[DFT (PBEsol)] Pt-Mn-Fe compound Pt6Mn5Fe in #12 (remark: not the ground state): N(E) within ~0.4 eV of E_F = 1.024 states/eV per atom, spin polarisation in the vicinity of the Fermi level = 0.51 %, largest atomic spin magnetic moment = 3.581 μB
[r2SCAN meta-GGA] Zr2SeS in #11: N(E) within ~0.4 eV of E_F = 0.547 states/eV per atom
[r2SCAN meta-GGA] Ag-Ni-In compound AgNi8In3 in #160, under an applied pressure of 5 GPa: N(E) within ~0.4 eV of E_F = 0.996 states/eV per atom
[DFT-LDA] Ti8P2Sb5As in Fmm2: N(E) within ~0.4 eV of E_F = 0.772 states/eV per atom